Computed values

Calculations on a neutral S-on-Al antisite in CaCu2AlS4 [I-42m] (32-atom cell) with vdW-DF3-opt2 yield an average DOS within approximately ±0.4 eV of the Fermi level of 0.297 states/eV per atom.
Calculations on Be on the Co site (Be_Co) in L10 CoPt [P4/mmm] (1 out of 16) with HISS (remark: doubtful: the cells may be in different spin or electronic states, so their differences needn't come from the stated change) yield an average DOS within approximately ±0.4 eV of the Fermi level of 0.301 states/eV per atom, a spin polarization P close to the Fermi level of -32.86 % and a total spin magnetic moment of the cell of 38.45 μB.
Calculations on neutral Ag on the Pd site (Ag_Pd) (site 4 of 4) in PtPd9Ag2 [P4/mmm] (cell size N_atoms = 24) with r2SCAN yield an average DOS within approximately ±0.4 eV of the Fermi level of 1.180 states/eV per atom.
With LDA, we obtain for B8 aluminium arsenide an average DOS within approximately ±0.4 eV of the Fermi level of 0.242 states/eV per atom.
Calculations on Co3CuNi [Cm] with LDA yield an average DOS within approximately ±0.4 eV of the Fermi level of 1.098 states/eV per atom, a spin polarization P close to the Fermi level of -70.58 % and a largest single-site spin moment (m_max) of 1.697 μB.
Calculations on the neutral S self-interstitial (S_i) in PtTiNb2S8 [P3m1] (cell size N_atoms = 36) with PBEsol yield an average DOS within approximately ±0.4 eV of the Fermi level of 0.376 states/eV per atom.
Calculations on a neutral vacant Ca site (Va_Ca) (site 1 of 3) in Ca5Ga3 [Fmmm] (cell size N_atoms = 32) with HSE06 (remark: doubtful: the average over energy may be far from the value at the Fermi level itself, and can even change the other way) yield an average DOS within approximately ±0.4 eV of the Fermi level of 0.542 states/eV per atom.
With PBEsol, we obtain for S on the C site (S_C) (site 2 of 2) in Hf8C3N2 [C2/m] (1 out of 6) an average DOS within approximately ±0.4 eV of the Fermi level of 0.429 states/eV per atom.
Calculations on Ge on the Pt site (Ge_Pt) (next to 11 Pt and 1 Ti) in TiPt8 [I4/mmm] (x_Ge = 4.17%) with r2SCAN+SOC yield an average DOS within approximately ±0.4 eV of the Fermi level of 0.711 states/eV per atom.
Calculations on Zn on the In site (Zn_In) (site 2 of 2) in InGaSb2 [C222] (1 out of 9) with r2SCAN+SOC (remark: doubtful: the cells may differ in a second way, such as a distortion that only some of them made, so their differences needn't come from the stated change) yield an average DOS within approximately ±0.4 eV of the Fermi level of 0.396 states/eV per atom.
Calculations on Ti2ZnGa3 [P2/m] with HSE06 yield an average DOS within approximately ±0.4 eV of the Fermi level of 0.307 states/eV per atom.
Calculations on a neutral Co-on-Ru antisite (site 2 of 3) in Sc6Ru5Co [Immm] (24-atom cell) with PBEsol yield an average DOS within approximately ±0.4 eV of the Fermi level of 0.886 states/eV per atom.